Calculated properties

| crystal | space group | system | method | density of states within about 0.2 eV of the Fermi level [states/eV per atom] |
|---|---|---|---|---|
| (110)-oriented FeTaTi₂ surface | P4/mmm, tetragonal | slab thickness = 10.5 Å | r2SCAN+rVV10 | 0.839 |